Simulation summary

When an atomically thin sheet of PtSSe in R3̄m (4L) is calculated with MS1, the ionization potential (IP) is 5.67 eV. When the (010) surface of Sn5GeSe6 in C2/m (18.7 Å film) is calculated with HSE06 hybrid DFT, the ionization potential (IP) is 4.35 eV. We ran TASK on an atomically thin sheet of WTe₂ in P6̄m2 (1L) and found that its ionization potential (IP) is 4.56 eV. We ran TASK on the (100) surface of SrAl2Te4 in I422 (4.1 Å film) and found that its ionization potential (IP) is 5.71 eV. When the (112̄0) face of InBiTe₂ in R3m (11.0 Å thick film) is calculated with r2SCAN+SOC, the ionization potential (IP) is 4.49 eV. We ran r2SCAN+D3(BJ) on an atomically thin sheet of Zr₂TiSe₆ in P3̄1m (2L) and found that its ionization potential (IP) is 5.75 eV. We ran HSEsol+SOC on a (001) thin film of CuBiO₃ (slab thickness of about 13 Å, indexed in the ordered cell, Bi atoms nearest the surface replaced with As) and found that its ionization potential (IP) is 7.14 eV. We ran HISS on the (010) surface of CuGeO3 in P21/c (10.1 Å film) and found that its ionization potential (IP) is 8.78 eV. When the (010) face of Cd₃Se₂Te in Fdd2 (19.8 Å thick film) is calculated with HSE06 hybrid DFT, the ionization potential (IP) is 6.05 eV. When the (010) face of Al₅NAs₄ in Cm (7.7 Å thick film) is calculated with r2SCAN+D4, the ionization potential (IP) is 5.56 eV. When the (101) face of LaAgF₄ in P4/mmm (13.2 Å thick film) is calculated with vdW-DF-cx, the ionization potential (IP) is 6.22 eV. We ran r2SCAN meta-GGA on the (100) surface of LiAgMoO4 in I-4 (10.1 Å film) and found that its ionization potential (IP) is 7.13 eV. We ran GAM on a (100) thin film of RbMgAgTe₂ (roughly 9 Å in thickness, outermost Te sites occupied by Se) and found that its ionization potential (IP) is 3.87 eV. We ran DFT (PBEsol) on the (001) face of Ba₂CuP₂O₈ in C2/m (19.8 Å thick film) (remark: not the ground state) and found that its ionization potential (IP) is 5.01 eV. When the (110) surface of Cs2NaTiCl6 in Fm-3m (7.3 Å film) is calculated with r2SCAN meta-GGA, the ionization potential (IP) is 4.55 eV. We ran r2SCAN meta-GGA on the (010) surface of Ca2MgSbBi in Cmc21 (8.7 Å film) and found that its ionization potential (IP) is 3.35 eV.